Computed values

compound & space group & functional & net spin moment [μB per atom] \\
\hline
Fe2Co3Ni3 & P4mm & vdW-DF-cx & 1.5 \\